Computed values

Crystal, Space group, System, Functional, Result
lithium hexafluorostannate, P-31m, -, r2SCAN, density 4.28 g/cc; energy above the convex hull of competing phases -69 meV per atom; energy of cohesion 4.29 eV atom⁻¹
MgHg3Te4, P-43m, -, HSE06, calculated direct gap Eg^dir 0.77 eV
A15 Mo3Al, Pm-3n, -, r2SCAN, average volume per atom 15.1 Å3/atom
KSbSe2, C2/c, -, r²SCAN+rVV10, "mh* along the heaviest direction 2.06 m₀; splitting between the top two valence bands at the VBM 0.44 eV; minimum CB to CB+1 separation ΔE_min around the CBM 0.00 eV; minimum energy spacing between the highest and second-highest valence bands near the band edge 0.35 eV; max(me*, mh*) over all directions 2.83 m₀"
K4BeSb2, R-3m, -, r²SCAN+rVV10, calculated bandgap energy 1.47 eV
RbNaO, P4/nmm, temperature: 300, Boltzmann equation in PET-MAD (on a structure that the potential relaxed and DFT didn't), "direction-averaged lattice thermal conductivity at 300 K from the phonon BTE with a machine-learning interatomic potential 1.80 W/(m K); largest principal value of the lattice thermal conductivity tensor at 300 K (machine learning interatomic potential, phonon BTE) 2.20 W/(m K); κL along the lowest-κ direction at 300 K (MLIP, BTE) 1.10 W/(m K); κL anisotropy (max/min) at 300 K from the phonon BTE with an ML potential 2.08; average isotopically pure lattice thermal conductivity at 300 K (BTE, machine-learning potential) 1.80 W/(m K); MLIP-predicted mean relative line width of the phonon modes at 300 K from the Peierls-Boltzmann equation 5.6 %"
KLiTe, P4/nmm, -, r2SCAN, "CV per unit volume at 298 K (r²SCAN, harmonic) 1.30 MJ/(m³·K)"
Ba2TaN3, C2/c, -, r²SCAN+rVV10, ΔHf -1.37 eV atom⁻¹
CsScO2, Fd-3m, -, r2SCAN, ΔHf -2.85 eV atom⁻¹
Ba3ZnNb2O9, P-3m1, -, HSE06, calculated bandgap energy 4.35 eV
Cs2KYCl6, Fm-3m, -, r²SCAN+rVV10, average volume per atom 33.9 Å3/atom
LiBaAs, P-6m2, -, "r²SCAN, harmonic", "upper-to-lower edge frequency ratio of the lowest phonon band gap (r2SCAN, 1 if no gap) 2.02; highest phonon frequency calculated with r2SCAN 375 cm-1; frequency of the lowest-lying optic mode at the Brillouin-zone centre (r²SCAN, imaginary taken as negative) 83 cm-1"